Formula	Symmetry	Case	Method	Remark	Result
Rb3AlO3	C2/m, no. 12	holes	r2SCAN + SOC	The holes are so heavy that they may hop rather than move in bands, which the calculation assumes	absolute Seebeck coefficient S(T = 300 K) at doping level N = 1e+18 cm⁻³ 763 μV/K; absolute Seebeck coefficient S(T = 300 K) at doping level N = 1e+19 cm⁻³ 564 μV/K; absolute Seebeck coefficient S(T = 300 K) at doping level N = 1e+20 cm⁻³ 368 μV/K; absolute Seebeck coefficient S(T = 300 K) at doping level N = 1e+21 cm⁻³ 185 μV/K
HP-bismuth(III) oxide	P31c, no. 159	holes	r2SCAN + SOC	-	absolute Seebeck coefficient S(T = 300 K) at doping level N = 1e+18 cm⁻³ 626 μV/K; absolute Seebeck coefficient S(T = 300 K) at doping level N = 1e+19 cm⁻³ 429 μV/K; absolute Seebeck coefficient S(T = 300 K) at doping level N = 1e+20 cm⁻³ 242 μV/K; absolute Seebeck coefficient S(T = 300 K) at doping level N = 1e+21 cm⁻³ 89 μV/K
ordered Hg0.5Zn0.5S	Pmn21, no. 31	conduction electrons	r2SCAN + SOC	-	absolute Seebeck coefficient S(T = 300 K) at doping level N = 1e+18 cm⁻³ -226 μV/K; absolute Seebeck coefficient S(T = 300 K) at doping level N = 1e+19 cm⁻³ -79 μV/K; absolute Seebeck coefficient S(T = 300 K) at doping level N = 1e+20 cm⁻³ -24 μV/K
Zn2MoO4(TeO3)	P21	electrons	HSE06 + SOC	-	absolute Seebeck coefficient S(T = 300 K) at doping level N = 1e+18 cm⁻³ -615 μV/K; absolute Seebeck coefficient S(T = 300 K) at doping level N = 1e+19 cm⁻³ -418 μV/K; absolute Seebeck coefficient S(T = 300 K) at doping level N = 1e+20 cm⁻³ -235 μV/K; absolute Seebeck coefficient S(T = 300 K) at doping level N = 1e+21 cm⁻³ -104 μV/K
AgNbTeO6	P-31c, no. 163	holes	HSE06 + SOC	-	absolute Seebeck coefficient S(T = 300 K) at doping level N = 1e+18 cm⁻³ 664 μV/K; absolute Seebeck coefficient S(T = 300 K) at doping level N = 1e+19 cm⁻³ 467 μV/K; absolute Seebeck coefficient S(T = 300 K) at doping level N = 1e+20 cm⁻³ 273 μV/K; absolute Seebeck coefficient S(T = 300 K) at doping level N = 1e+21 cm⁻³ 113 μV/K
ordered Ga0.25Al0.75N	Cm, no. 8	conduction electrons	r2SCAN + SOC	-	absolute Seebeck coefficient S(T = 300 K) at doping level N = 1e+18 cm⁻³ -332 μV/K; absolute Seebeck coefficient S(T = 300 K) at doping level N = 1e+19 cm⁻³ -151 μV/K; absolute Seebeck coefficient S(T = 300 K) at doping level N = 1e+20 cm⁻³ -41 μV/K
ullmannite-type IrSbS	-	conduction electrons	r2SCAN + SOC	-	absolute Seebeck coefficient S(T = 300 K) at doping level N = 1e+18 cm⁻³ -676 μV/K; absolute Seebeck coefficient S(T = 300 K) at doping level N = 1e+19 cm⁻³ -478 μV/K; absolute Seebeck coefficient S(T = 300 K) at doping level N = 1e+20 cm⁻³ -285 μV/K; absolute Seebeck coefficient S(T = 300 K) at doping level N = 1e+21 cm⁻³ -127 μV/K
SrO2 (strontium peroxide)	Pnma, no. 62	holes	r2SCAN + SOC	-	absolute Seebeck coefficient S(T = 300 K) at doping level N = 1e+18 cm⁻³ 681 μV/K; absolute Seebeck coefficient S(T = 300 K) at doping level N = 1e+19 cm⁻³ 484 μV/K; absolute Seebeck coefficient S(T = 300 K) at doping level N = 1e+20 cm⁻³ 295 μV/K; absolute Seebeck coefficient S(T = 300 K) at doping level N = 1e+21 cm⁻³ 146 μV/K
ordered RuSe0.5S1.5	P21, no. 4	holes	r2SCAN + SOC	The undoped crystal's own electrons and holes change the coefficient by 10 μV/K or more up to 10¹⁸ per cm³ at 600 K and up to 10²⁰ at 900 K, and the second set's often at heavier doping and lower temperature too. Those values, of which some even have their sign reversed, hang on the gap, and on giving electrons and holes the same relaxation time. r2SCAN usually makes a gap too narrow. HSE06 gives these bands a gap of 1.45 eV	absolute Seebeck coefficient S(T = 300 K) at doping level N = 1e+18 cm⁻³ 749 μV/K; absolute Seebeck coefficient S(T = 300 K) at doping level N = 1e+19 cm⁻³ 551 μV/K; absolute Seebeck coefficient S(T = 300 K) at doping level N = 1e+20 cm⁻³ 357 μV/K; absolute Seebeck coefficient S(T = 300 K) at doping level N = 1e+21 cm⁻³ 179 μV/K
KNbF6 (potassium hexafluoroniobate)	P42/mcm, no. 132	holes	r2SCAN + SOC	The holes are so heavy that they may hop rather than move in bands, which the calculation assumes	absolute Seebeck coefficient S(T = 300 K) at doping level N = 1e+18 cm⁻³ 782 μV/K; absolute Seebeck coefficient S(T = 300 K) at doping level N = 1e+19 cm⁻³ 584 μV/K; absolute Seebeck coefficient S(T = 300 K) at doping level N = 1e+20 cm⁻³ 387 μV/K; absolute Seebeck coefficient S(T = 300 K) at doping level N = 1e+21 cm⁻³ 201 μV/K
Ag2SnTeSe2	Cmc21, no. 36	holes	HSE06 + SOC	-	absolute Seebeck coefficient S(T = 300 K) at doping level N = 1e+18 cm⁻³ 444 μV/K; absolute Seebeck coefficient S(T = 300 K) at doping level N = 1e+19 cm⁻³ 259 μV/K; absolute Seebeck coefficient S(T = 300 K) at doping level N = 1e+20 cm⁻³ 117 μV/K; absolute Seebeck coefficient S(T = 300 K) at doping level N = 1e+21 cm⁻³ 41 μV/K
ordered BeTe0.5S0.5	I-42d, no. 122	holes	r2SCAN + SOC	-	absolute Seebeck coefficient S(T = 300 K) at doping level N = 1e+18 cm⁻³ 459 μV/K; absolute Seebeck coefficient S(T = 300 K) at doping level N = 1e+19 cm⁻³ 270 μV/K; absolute Seebeck coefficient S(T = 300 K) at doping level N = 1e+20 cm⁻³ 131 μV/K; absolute Seebeck coefficient S(T = 300 K) at doping level N = 1e+21 cm⁻³ 61 μV/K
Mg3WO6	R-3	holes	HSE06 + SOC	The holes are so heavy that they may hop rather than move in bands, which the calculation assumes	absolute Seebeck coefficient S(T = 300 K) at doping level N = 1e+18 cm⁻³ 784 μV/K; absolute Seebeck coefficient S(T = 300 K) at doping level N = 1e+19 cm⁻³ 585 μV/K; absolute Seebeck coefficient S(T = 300 K) at doping level N = 1e+20 cm⁻³ 386 μV/K; absolute Seebeck coefficient S(T = 300 K) at doping level N = 1e+21 cm⁻³ 181 μV/K
KZn(CO3)F	P-6c2, no. 188	conduction electrons	HSE06 + SOC	-	absolute Seebeck coefficient S(T = 300 K) at doping level N = 1e+18 cm⁻³ -425 μV/K; absolute Seebeck coefficient S(T = 300 K) at doping level N = 1e+19 cm⁻³ -232 μV/K; absolute Seebeck coefficient S(T = 300 K) at doping level N = 1e+20 cm⁻³ -79 μV/K
Mg3Nb6O11	P-3m1, no. 164	holes	HSE06 + SOC	-	absolute Seebeck coefficient S(T = 300 K) at doping level N = 1e+18 cm⁻³ 608 μV/K; absolute Seebeck coefficient S(T = 300 K) at doping level N = 1e+19 cm⁻³ 412 μV/K; absolute Seebeck coefficient S(T = 300 K) at doping level N = 1e+20 cm⁻³ 229 μV/K; absolute Seebeck coefficient S(T = 300 K) at doping level N = 1e+21 cm⁻³ 99 μV/K
ordered AgAlTe0.5Se1.5	C2, no. 5	conduction electrons	HSE06 + SOC	-	absolute Seebeck coefficient S(T = 300 K) at doping level N = 1e+18 cm⁻³ -265 μV/K; absolute Seebeck coefficient S(T = 300 K) at doping level N = 1e+19 cm⁻³ -101 μV/K; absolute Seebeck coefficient S(T = 300 K) at doping level N = 1e+20 cm⁻³ -26 μV/K
BaCa2In6O12	P-6, no. 174	holes	HSE06 + SOC	-	absolute Seebeck coefficient S(T = 300 K) at doping level N = 1e+18 cm⁻³ 749 μV/K; absolute Seebeck coefficient S(T = 300 K) at doping level N = 1e+19 cm⁻³ 551 μV/K; absolute Seebeck coefficient S(T = 300 K) at doping level N = 1e+20 cm⁻³ 353 μV/K; absolute Seebeck coefficient S(T = 300 K) at doping level N = 1e+21 cm⁻³ 156 μV/K
Ba2Bi2O2Se3	C2/m	electrons	HSE06 + SOC	-	absolute Seebeck coefficient S(T = 300 K) at doping level N = 1e+18 cm⁻³ -562 μV/K; absolute Seebeck coefficient S(T = 300 K) at doping level N = 1e+19 cm⁻³ -365 μV/K; absolute Seebeck coefficient S(T = 300 K) at doping level N = 1e+20 cm⁻³ -172 μV/K; absolute Seebeck coefficient S(T = 300 K) at doping level N = 1e+21 cm⁻³ -21 μV/K
InSbS	C2/m, no. 12	conduction electrons	HSE06 + SOC	-	absolute Seebeck coefficient S(T = 300 K) at doping level N = 1e+18 cm⁻³ -348 μV/K; absolute Seebeck coefficient S(T = 300 K) at doping level N = 1e+19 cm⁻³ -164 μV/K; absolute Seebeck coefficient S(T = 300 K) at doping level N = 1e+20 cm⁻³ -50 μV/K
Y4N2SeS2	C2/m, no. 12	holes	HSE06 + SOC	-	absolute Seebeck coefficient S(T = 300 K) at doping level N = 1e+18 cm⁻³ 481 μV/K; absolute Seebeck coefficient S(T = 300 K) at doping level N = 1e+19 cm⁻³ 286 μV/K; absolute Seebeck coefficient S(T = 300 K) at doping level N = 1e+20 cm⁻³ 119 μV/K; absolute Seebeck coefficient S(T = 300 K) at doping level N = 1e+21 cm⁻³ 27 μV/K
ordered BaSe1.5S0.5	P1, no. 1	holes	r2SCAN + SOC	The undoped crystal's own electrons and holes change the coefficient by 10 μV/K or more up to 10¹⁹ per cm³ at 900 K, and the second set's often at heavier doping and lower temperature too. Those values, of which some even have their sign reversed, hang on the gap, and on giving electrons and holes the same relaxation time. r2SCAN usually makes a gap too narrow. HSE06 gives these bands a gap of 1.67 eV	absolute Seebeck coefficient S(T = 300 K) at doping level N = 1e+18 cm⁻³ 586 μV/K; absolute Seebeck coefficient S(T = 300 K) at doping level N = 1e+19 cm⁻³ 388 μV/K; absolute Seebeck coefficient S(T = 300 K) at doping level N = 1e+20 cm⁻³ 197 μV/K; absolute Seebeck coefficient S(T = 300 K) at doping level N = 1e+21 cm⁻³ 49 μV/K
melilite-type Y2Be2GeO7	-	conduction electrons	HSE06 + SOC	-	absolute Seebeck coefficient S(T = 300 K) at doping level N = 1e+18 cm⁻³ -407 μV/K; absolute Seebeck coefficient S(T = 300 K) at doping level N = 1e+19 cm⁻³ -216 μV/K; absolute Seebeck coefficient S(T = 300 K) at doping level N = 1e+20 cm⁻³ -71 μV/K
chalcopyrite-type zinc germanium phosphide	-	holes	HSE06 + SOC	-	absolute Seebeck coefficient S(T = 300 K) at doping level N = 1e+18 cm⁻³ 468 μV/K; absolute Seebeck coefficient S(T = 300 K) at doping level N = 1e+19 cm⁻³ 284 μV/K; absolute Seebeck coefficient S(T = 300 K) at doping level N = 1e+20 cm⁻³ 138 μV/K; absolute Seebeck coefficient S(T = 300 K) at doping level N = 1e+21 cm⁻³ 41 μV/K
CaSnTeO6	P312, no. 149	holes	HSE06 + SOC	The holes are so heavy that they may hop rather than move in bands, which the calculation assumes	absolute Seebeck coefficient S(T = 300 K) at doping level N = 1e+18 cm⁻³ 756 μV/K; absolute Seebeck coefficient S(T = 300 K) at doping level N = 1e+19 cm⁻³ 558 μV/K; absolute Seebeck coefficient S(T = 300 K) at doping level N = 1e+20 cm⁻³ 362 μV/K; absolute Seebeck coefficient S(T = 300 K) at doping level N = 1e+21 cm⁻³ 182 μV/K
CoSb3	Im-3	electrons	r2SCAN + SOC	The undoped crystal's own electrons and holes change the coefficient by 10 μV/K or more up to 10¹⁹ per cm³ at 600 K and up to 10²⁰ at 900 K, and the second set's often at heavier doping and lower temperature too. Those values, of which some even have their sign reversed, hang on the gap, and on giving electrons and holes the same relaxation time. HSE06 gives these bands a gap of 0.65 eV	absolute Seebeck coefficient S(T = 300 K) at doping level N = 1e+18 cm⁻³ -593 μV/K; absolute Seebeck coefficient S(T = 300 K) at doping level N = 1e+19 cm⁻³ -405 μV/K; absolute Seebeck coefficient S(T = 300 K) at doping level N = 1e+20 cm⁻³ -257 μV/K; absolute Seebeck coefficient S(T = 300 K) at doping level N = 1e+21 cm⁻³ -122 μV/K
BaMg2Si2	I4/mmm, no. 139	conduction electrons	r2SCAN + SOC	The undoped crystal's own electrons and holes change the coefficient by 10 μV/K or more up to 10²¹ per cm³ at 300 K, up to 10²¹ at 600 K and up to 10²¹ at 900 K, and the second set's often at heavier doping and lower temperature too. Those values, of which some even have their sign reversed, hang on the overlap, and on giving electrons and holes the same relaxation time. r2SCAN can close a real gap. HSE06 gives these bands no gap	absolute Seebeck coefficient S(T = 300 K) at doping level N = 1e+18 cm⁻³ 2 μV/K; absolute Seebeck coefficient S(T = 300 K) at doping level N = 1e+19 cm⁻³ 2 μV/K; absolute Seebeck coefficient S(T = 300 K) at doping level N = 1e+20 cm⁻³ 1 μV/K; absolute Seebeck coefficient S(T = 300 K) at doping level N = 1e+21 cm⁻³ -22 μV/K
CaMgS2	R-3m	electrons	r2SCAN + SOC	-	absolute Seebeck coefficient S(T = 300 K) at doping level N = 1e+18 cm⁻³ -509 μV/K; absolute Seebeck coefficient S(T = 300 K) at doping level N = 1e+19 cm⁻³ -313 μV/K; absolute Seebeck coefficient S(T = 300 K) at doping level N = 1e+20 cm⁻³ -135 μV/K; absolute Seebeck coefficient S(T = 300 K) at doping level N = 1e+21 cm⁻³ -35 μV/K
Na2ZrSe3	C2/m	electrons	HSE06 + SOC	-	absolute Seebeck coefficient S(T = 300 K) at doping level N = 1e+18 cm⁻³ -489 μV/K; absolute Seebeck coefficient S(T = 300 K) at doping level N = 1e+19 cm⁻³ -300 μV/K; absolute Seebeck coefficient S(T = 300 K) at doping level N = 1e+20 cm⁻³ -168 μV/K; absolute Seebeck coefficient S(T = 300 K) at doping level N = 1e+21 cm⁻³ -67 μV/K
Na2MgGeO4	Pc, no. 7	conduction electrons	r2SCAN + SOC	-	absolute Seebeck coefficient S(T = 300 K) at doping level N = 1e+18 cm⁻³ -380 μV/K; absolute Seebeck coefficient S(T = 300 K) at doping level N = 1e+19 cm⁻³ -192 μV/K; absolute Seebeck coefficient S(T = 300 K) at doping level N = 1e+20 cm⁻³ -58 μV/K
Ba2CaSi4B2O14	I-42m, no. 121	holes	HSE06 + SOC	The holes are so heavy that they may hop rather than move in bands, which the calculation assumes	absolute Seebeck coefficient S(T = 300 K) at doping level N = 1e+18 cm⁻³ 782 μV/K; absolute Seebeck coefficient S(T = 300 K) at doping level N = 1e+19 cm⁻³ 584 μV/K; absolute Seebeck coefficient S(T = 300 K) at doping level N = 1e+20 cm⁻³ 386 μV/K; absolute Seebeck coefficient S(T = 300 K) at doping level N = 1e+21 cm⁻³ 199 μV/K
chalcopyrite AgGaS2	I-42d	holes	r2SCAN + SOC	-	absolute Seebeck coefficient S(T = 300 K) at doping level N = 1e+18 cm⁻³ 557 μV/K; absolute Seebeck coefficient S(T = 300 K) at doping level N = 1e+19 cm⁻³ 364 μV/K; absolute Seebeck coefficient S(T = 300 K) at doping level N = 1e+20 cm⁻³ 206 μV/K; absolute Seebeck coefficient S(T = 300 K) at doping level N = 1e+21 cm⁻³ 100 μV/K
SrYAgSeS2	Cmcm, no. 63	conduction electrons	r2SCAN + SOC	-	absolute Seebeck coefficient S(T = 300 K) at doping level N = 1e+18 cm⁻³ -492 μV/K; absolute Seebeck coefficient S(T = 300 K) at doping level N = 1e+19 cm⁻³ -297 μV/K; absolute Seebeck coefficient S(T = 300 K) at doping level N = 1e+20 cm⁻³ -124 μV/K; absolute Seebeck coefficient S(T = 300 K) at doping level N = 1e+21 cm⁻³ -35 μV/K